Computed values

Within r2SCAN+D4, Bi2Pt5Sb4 in P-3m1, #164 is found to have a bulk elastic modulus of 91 GPa.
Within DFT (r2SCAN), Sc3LaGe2 in P4/nmm, #129 is found to have a bulk elastic modulus of 69 GPa.
Within DFT (r2SCAN), BaTiN2 in P4/nmm is found to have a bulk elastic modulus of 110 GPa.
Within DFT (r2SCAN), Au2TaTi2B4 in P-3m1, #164 is found to have a bulk elastic modulus of 200 GPa.
Within r2SCAN+rVV10, PoO4Te in Ima2, #46 is found to have a bulk elastic modulus of 47 GPa.
Within DFT (r2SCAN), LaAsS in Pnma, #62 is found to have a bulk elastic modulus of 76 GPa.
Fe2SbTe3 in P21, #4 was studied in DFT (r2SCAN), where its bulk elastic modulus equals 33 GPa.
Within r2SCAN+U, MnKSiO2F4 in P-1, #2 is found to have a bulk elastic modulus of 28 GPa.